Computed values

According to PBEsol on HSE06 geometries, a substitutional W dopant in diamond-cubic germanium (at the measured lattice, charge 0, spin 1, about Td symmetry, nucleus: Ge with 3 Ge at 2.45 Å and 1 W at 2.48 Å, 2.48 Å from the atom with the most spin, mean of 4 alike) (remark: the isotropic part lacks core polarization) has a ⁷³Ge isotropic HF parameter a of 11.5 MHz and an anisotropic ⁷³Ge hyperfine coupling constant b (A∥ = a + 2b) of 0.41 MHz.